We ran r2SCAN+rVV10 on Sc substituting for Ti in ilmenite nickel titanium trioxide (R-3) (substituted fraction x = 1/8) (remark: not the ground state) and found that its calculated largest eigenvalue gap in the neighborhood of the Fermi level is 1.881 eV and its calculated energy gap between occupied and unoccupied states is 0.000 eV.
We ran PBEsol on the CsTeSe3 (0 0 1) surface (P21/c) (6.5 Å thick film) and found that its surface energy σ is 0.19 J/m2.
We ran r2SCAN+rVV10 on the MgNiO3 (0001) surface (R-3) (4.5 Å thick film) and found that its electron affinity (EA) is 2.82 eV.
We ran r2SCAN on a neutral Cs vacancy in Cs2PbCl6 (P-3) (27-atom cell, from the pure elements) and found that its energy of formation is 6.29 eV.
We ran HSE06 on the (100) surface of Mn3Pd7 (C2/m) (20.3 Å film) (remark: not the ground state) and found that its net spin moment is 1.47 μB per atom.
We ran r2SCAN on the scheelite-type caesium pertechnetate (0 0 1) surface (3.5 Å thick film) and found that its IP is 7.76 eV.
We ran HSE06 on Ga2Al2NP3 (Cm) and found that its calculated direct band gap is 1.182 eV.
When Mn substituting for Mo in beta-Mn-type Mo3Al2C (substituted fraction x = 1/12) is calculated with PBEsol+DMFT, the long-time d-shell moment in the paramagnet (maximum over sites) is 2.294 μB and the largest instantaneous d-electron local moment is 2.796 μB.
When Sb substituting for S (next to 1 Hf and 2 Zr) in HfZr3S4Se4 (P3) (substituted fraction x = 1/12) is calculated with r2SCAN+D3(BJ), the substitutional energy is 3.44 eV.
When Ir substituting for Co in CoNi3Ge2Si2 (Amm2) (1 in 4) is calculated with HSE06, the substitutional energy is -0.87 eV.
When the ordered Cd0.6Zn0.4S (1 0 0) surface (C2) (8.9 Å thick film) is calculated with PBEsol, the surface energy σ is 0.87 J/m2.
We ran MN15-L on a neutral B interstitial in V5B2C (I4/mcm) (32-atom supercell) and found that its density of states N(E) averaged over approximately EF ± 0.4 eV is 0.339 states/eV per atom.